When TaBiO4 (P2/c, #13) (in the InTaO4 lattice) is calculated with r2SCAN meta-GGA, the incompressibility is 99 GPa.
When MoZrSeTe3 (P3m1) (+1.5% shear strain between [11-20] and [0001]) is calculated with r2SCAN+rVV10, the density of states within about 0.4 eV of the Fermi energy is 0.274 states/eV per atom, the strain energy per atom is 0.172 meV/atom and the τ is 0.130 GPa.